| formula | space group | case | theory | remark | result |
|---|---|---|---|---|---|
| KAlPH | P63mc, No. 186 | - | optPBE-vdW | - | cell volume per atom 20.6 Å³ per atom |
| ZrTi2Se6 | R-3, No. 148 | - | DFT (PBEsol) | doubtful: it includes the strain energy of another functional's geometry | formation energy from the elements -1.16 eV per atom |
| Ba2SrCa | Cmmm | - | AM05 | - | cell volume per atom 50.1 Å³ per atom |
| SnPtS4 | Imma, No. 74 | - | DFT (PBEsol) | - | bulk elastic modulus 45 GPa |
| VRu2 | Immm, No. 71 | - | DFT (PBEsol) | - | lowest optical-branch frequency at the BZ center (negative for an imaginary mode) 85.74 cm^-1 |
| ScNbMoGa | P4mm, No. 99 | +0.5% biaxial strain in the (110) plane | DFT (r2SCAN) | - | cell parameter a 3.345 Å; cell length c 6.317 Å; theoretical density 7.131 g/cm^3; average distance from each atom to its closest neighbor 2.788 Å; shortest Mo nearest-neighbour distance 2.712 Å; maximum first-shell bond length around molybdenum 2.926 Å |
| Nb4CN | P-3m1, No. 164 | - | DFT (PBEsol) | - | lowest optical-branch frequency at the BZ center (negative for an imaginary mode) 80.26 cm^-1; ρab (phonon-limited, 300 K) 22.80 μΩ·cm; c-axis ρe-ph at 300 K 19.71 μΩ·cm; electron-phonon coupling strength λ 0.444; electron mean free path at 300 K 6.180 nm |
| Y2HfTi3Ir4 | C222, No. 21 | -0.8% uniaxial strain along [100] | DFT (r2SCAN) | - | cell volume per atom 19.8 Å³ per atom |
| Mg4Te3O | P-43m | - | DFT (PBEsol) | without LO-TO splitting | highest-frequency Γ mode without LO–TO splitting 394 cm^-1 |
| Na6AgAuO2 | P-6m2, No. 187 | - | hybrid DFT (HSE06) | without LO-TO splitting | highest-frequency Γ mode without LO–TO splitting 510 cm^-1 |
| LiSbSe2 | R-3m, No. 166 | - | GAM | doubtful | hole conductivity effective mass (directional harmonic mean) 0.760 m₀ |
| CsHTe | P21/m, No. 11 | - | DFT (PBEsol) | - | static dielectric constant ε0 6.3 |